formula; case; method; remark; core-level Si 2p3/2 binding energy (from the vacuum level of the adsorbate-free surface, calibrated to one measured line) [eV]; core-level Si 2p3/2 binding-energy shift (relative to the substrate's own line) [eV]
clean Si(100)-p(2×2) surface with asymmetric dimers; Si atom (bonded to 3 Cl and Si, and to Si of the surface) of intact adsorbed Si2Cl6, coverage 0.85 per nm²; HSE06 ΔSCF on r²SCAN+rVV10 geometries; "its lab check passed, but had no case like this; at best metastable, as a reacted form is lower"; 106.91; 2.61
non-crystalline SiO₂ carrying 4.1 OH per nm² of surface; "Si atom (in a molecule with no bond to the surface; bonded to 2 N and 2 C) of intact adsorbed SiMe2(NMe2)2, coverage 0.69 per nm²"; PBEsol ΔSCF on r²SCAN+rVV10 geometries; "its lab check passed, but had no case like this; one small patch, and a learned potential made the glass; the surface is metastable, as it has a lower form"; 106.81; -1.77